Simulation summary

Calculations on the reaction Ru(C2H5)Cp(CO)2* + O* → Ru(CH3CH)Cp(CO)2* + OH* on Ru(10-11) with r2SCAN+rVV10//rev-vdW-DF2 (remark: the same calculation in rev-vdW-DF2 missed its lab check) yield an activation barrier from reactants adsorbed at infinite separation of 1.50 eV.